reaction MoCp(CO)2(NO)* → MoCp(CO)(NO)* + CO* on Mo(321) precovered with 10.8 NH per nm², 1.67 nm² cell by optB88-vdW//rev-vdW-DF2 (remark: the same calculation in rev-vdW-DF2 missed its lab check on clean surfaces' barriers; the saddle has no imaginary mode on a rigid slab; an earlier saddle may be higher) => ETS relative to the gas-phase reactant -1.57 eV